## gaseous PMe2Br
PBE0-D3(BJ) results
P-L bond length (L bound through C): 1.833 Å
P-L bond length (L bound through Br): 2.245 Å
IAO partial charge of the central P atom: 0.57 e
q(P) of the central atom from Bader analysis: 1.40 e

## gaseous PMe⁻, doublet, anion of: methylphosphorus
ωB97X-D3(BJ) results
d(P–C): 1.890 Å

## gaseous P(iPr)Cl2
PBE0-D3(BJ) results
P-L bond length (L bound through C): 1.849 Å
P-L bond length (L bound through Cl): 2.064 Å
IAO partial charge of the central P atom: 0.65 e
q(P) of the central atom from Bader analysis: 1.52 e

## gaseous PMe2(OSiMe3)
PBE0-D3(BJ) results
P-L bond length (L bound through C): 1.829 Å
P-L bond length (L bound through O): 1.647 Å
IAO partial charge of the central P atom: 0.82 e
q(P) of the central atom from Bader analysis: 1.83 e

## gaseous P(vinyl), name: vinylphosphorus
ωB97X-D3(BJ) results
P–C distance (center to ligand): 1.625 Å

## gaseous PPhCl2⁺, doublet, cation of: dichloro(phenyl)phosphine
ωB97X-D3(BJ) results
P–C distance (center to ligand): 1.750 Å
P–Cl distance (center to ligand): 1.960 Å
carbon–phosphorus–chlorine angle: 112 degrees
θ_Cl-P-Cl: 110 degrees

## gaseous P(iPr)Cl2⁺, doublet, cation of: dichloro(isopropyl)phosphine
ωB97X-D3(BJ) results
P–C distance (center to ligand): 1.821 Å
P–Cl distance (center to ligand): 1.954 Å
carbon–phosphorus–chlorine angle: 112 degrees
θ_Cl-P-Cl: 110 degrees

## gaseous PMe2(OSiMe3)⁺, doublet, cation of: dimethyl(trimethylsiloxy)phosphine
ωB97X-D3(BJ) results
P–C distance (center to ligand): 1.787 Å
d(P–O): 1.538 Å
θ_C-P-C: 112 degrees
minimum C-P-O angle: 109 degrees
largest C–P–O bond angle: 112 degrees

## gaseous PMe2I
PBE0-D3(BJ) results
P-L bond length (L bound through C): 1.836 Å
P-L bond length (L bound through I): 2.461 Å
IAO partial charge of the central P atom: 0.48 e
q(P) of the central atom from Bader analysis: 1.21 e

## gaseous P(vinyl)Cl2
PBE0-D3(BJ) results
P-L bond length (L bound through C): 1.803 Å
P-L bond length (L bound through Cl): 2.063 Å
IAO partial charge of the central P atom: 0.68 e
q(P) of the central atom from Bader analysis: 1.66 e

## gaseous PEt
PBE0-D3(BJ) results
P-L bond length (L bound through C): 1.840 Å
IAO partial charge of the central P atom: 0.13 e
q(P) of the central atom from Bader analysis: 0.47 e

## gaseous P(tBu)Cl2, name: (tert-butyl)dichlorophosphine
ωB97X-D3(BJ) results
P–C distance (center to ligand): 1.856 Å
P–Cl distance (center to ligand): 2.056 Å
carbon–phosphorus–chlorine angle: 101 degrees
θ_Cl-P-Cl: 100 degrees